Calculated properties

LAK gives Sr2SbAsO6 in C2/m, no. 12 (remark: doubtful: it includes the strain energy of another functional's geometry) a ΔE_mix vs. C2/m SrSbO3 and C2/m SrAsO3 of -22.90 meV/atom.